[rMS-RPBEl] yttrium scandium antimonide (YScSb2), (001) slab, about 8 Å thick ({110} on the underlying cubic axes), with As for the outermost Sb: electron affinity = 3.36 eV
[LAK] trigonal magnesium cadmium selenide (MgCd2Se3) (P-3m1, no. 164), (10-10) facet, 13.7 Å film: electron affinity = 4.88 eV
[r2SCAN] Yb2Si2O7, (110) slab, about 11 Å thick (remark: 4f levels left out): electron affinity = 2.21 eV
[r2SCAN] tetragonal indium phosphide (InP) (P4_2/mnm, no. 136), (100) facet, 17.9 Å film: electron affinity = 4.10 eV; vs experiment: InP (F-43m): electron affinity 4.3 eV ((100) face, cleaned and annealed surface, UV photoemission)
[HISS] tetragonal radium beryllium phosphide (RaBe2P2) (I4/mmm, no. 139), (100) facet, 9.4 Å film: electron affinity = 3.46 eV
[r2SCAN] monoclinic Ga2AlAsTe3 (Cm, no. 8), (010) facet, 8.2 Å film: electron affinity = 4.11 eV
[r2SCAN] rhombohedral indium gallium phosphide (InGa4P5) (R3m, no. 160), (11-20) facet, 7.8 Å film: electron affinity = 4.07 eV
[AM05] monoclinic magnesium silver indium sulfide (Mg2AgInS4) (Cm, no. 8), (010) facet, 4.1 Å film: electron affinity = 3.51 eV
[PBEsol] monoclinic Pb3Zn2S2Te3 (Cm, no. 8), (010) facet, 6.1 Å film: electron affinity = 4.59 eV
[r2SCAN] tetragonal cesium potassium palladium hydride (CsKPdH4) (I-4m2, no. 119), (100) facet, 15.2 Å film: electron affinity = 1.69 eV
[r2SCAN] monoclinic lead tin sulfide (Pb3SnS4) (C2/m, no. 12), (010) facet, 4.1 Å film: electron affinity = 3.06 eV
[PBEsol] α-TeO2 (P41212), (100) surface, 9.7 Å film: electron affinity = 3.00 eV